Compound & Symmetry & Case & Functional & Remark & Isotropic component of the ¹⁷⁷Hf hyperfine tensor [MHz] & ¹⁷⁷Hf anisotropic hyperfine parameter b (A∥ = a + 2b) [MHz] \\
\hline
monoclinic HfO$_{2}$ & No. 14 & complex of C incorporated on the O sublattice and Sn incorporated on the Hf sublattice, charge +1, spin 1/2, on the O site with 3 Hf at a mean 2.08 Å, about C1 symmetry, nucleus: Hf with 7 O at 2.04 to 2.25 Å, 3.07 Å from the atom with the most spin & PBEsol on HSE06 geometries & this charge is never the stable one; the isotropic part lacks core polarization & 22.7 & 1.79 \\